Simulation summary

orthorhombic potassium silver carbonate (KAgCO3) [Ibca] was studied in DFT-HSE06, where its calculated widest DOS gap near the Fermi level E_F equals 3.826 eV and its calculated occupied-unoccupied gap equals 3.826 eV.
Within DFT (LDA), neutral Ta_i in monoclinic ordered HfTaSe3.5Te0.5 [Pm] (24-atom supercell) is found to have a DOS near E_F (about ±0.4 eV) of 0.384 states/eV per atom.
Y_Sc in tetragonal Ni2ScGe2 [I4/mmm] (site fraction 1/5) was studied in DFT-r2SCAN, where its unit-cell edge length a equals 3.929 angstrom, its unit-cell edge length c equals 9.781 angstrom, its mean dopant–neighbour distance over the 16 closest atoms equals 3.095 angstrom and its ΔV/V (per-atom volumes) equals 1.474 %.
Neutral V_Al (next to 6 Al and 6 Cu) in eta2-CuAl (30-atom supercell) was studied in DFT-r2SCAN, where its mean outward relaxation of the nearest neighbours around the defect equals -0.050 angstrom and its maximum atomic displacement in the host lattice equals 0.132 angstrom.
Neutral V_In (site 2 of 3) in monoclinic In3NAsSb [Cm] (36-atom supercell) was studied in DFT-r2SCAN, where its DOS near E_F (about ±0.4 eV) equals 0.156 states/eV per atom.
Within HSEsol, tetragonal ordered Zr0.5Ti0.5SiO4 [I-4m2] is found to have a calculated band-gap energy of 4.22 eV.
Within DFT-r2SCAN, neutral V_Sc in spinel MnSc2S4 (28-atom supercell, elemental reference states) (remark: not the ground state) is found to have a defect formation energy of 8.59 eV.
Neutral O_i in rhombohedral ordered Mg0.2Hg0.4Zn0.4S [R3m] (30-atom supercell) was studied in DFT-HSE06, where its maximum atomic displacement in the host lattice equals 0.548 angstrom.
Co_Ge in argutite (germanium dioxide) (site fraction 1/16) was studied in DFT-PBEsol, where its total magnetization of the cell equals 1 μB and its max. atomic spin moment m_s equals 0.679 μB.
Sr2Pd4ZnP3 [C222] was studied in rev-vdW-DF2, where its DOS near E_F (about ±0.4 eV) equals 0.485 states/eV per atom.
Within DFT-PBEsol, the (001) facet of monoclinic CdNaRbO2 [C2/c] (d_slab = 4.8 Å) is found to have a surface energy of 0.40 J/m².
Within DFT-r2SCAN, neutral V_C in trigonal Ti3SiCN [P-3m1] (48-atom supercell) is found to have a DOS near E_F (about ±0.4 eV) of 0.382 states/eV per atom.
Within DFT-r2SCAN, Al_Zn in tetragonal ZnNi6Mn [P4/mmm] (site fraction 1/4) (remark: doubtful) is found to have a substitution energy E_sub of -1.22 eV.
VMoNi8 [P4/m] was studied in DFT-HSE06, where its aggregate compressional wave velocity V_P equals 6.178 km s⁻¹, its polycrystalline transverse sound velocity equals 3.087 km s⁻¹ and its Debye temperature Θ_D from the average sound velocity equals 463.8 K.
A neutral Ni vacancy in NiAgIn4 [P4/mmm] (24-atom cell) was studied in DFT-r2SCAN, where its DOS near E_F (about ±0.4 eV) equals 0.399 states/eV per atom.
monoclinic Pb6S2SeTe3 [C2/m] was studied in r²SCAN+rVV10, where its volume per atom equals 30.5 Å3/atom.
Within DFT-r2SCAN, neutral Cl_i in rhombohedral sodium manganese trichloride (NaMnCl3) [R-3] (30-atom supercell) is found to have a total magnetization of the cell of 29 μB and a max. atomic spin moment m_s of 4.562 μB.
Within HSE03, the (100) facet of tetragonal CrGeO4 [I41md] (d_slab = 9.3 Å) (remark: doubtful: it includes the strain energy of another functional's geometry) is found to have a surface energy of 0.87 J/m².
The (110) facet of tetragonal Al5CuNi3Ir [P4mm] (d_slab = 4.1 Å) was studied in DFT-HSE06 (remark: doubtful: it includes the strain energy of another functional's geometry), where its surface energy equals 1.75 J/m².
Within DFT-r2SCAN, the (11-20) facet of rhombohedral Sc2AsS [R-3m] (d_slab = 13.1 Å) is found to have a DOS near E_F (about ±0.2 eV) of 0.497 states/eV per atom.
The (0001) facet of rhombohedral W4Nb3 [R-3m] (d_slab = 12.9 Å) was studied in DFT-PBEsol, where its surface energy equals 3.29 J/m².
Within BEEF-vdW, orthorhombic ordered PbSe0.8Te0.2 [Immm] is found to have a hole effective mass (harmonic mean over directions) of 0.130 m₀.
Ge_B (site 1 of 4) in rhombohedral Al3B4N6As [R3m] (Ge doping level: 25%) was studied in DFT-PBEsol, where its DOS near E_F (about ±0.4 eV) equals 0.170 states/eV per atom.
Within rVV10, an atomically thin sheet of rhombohedral BiAsSe3 [R3m] (2-layer) is found to have a cleavage energy of 0.45 J/m².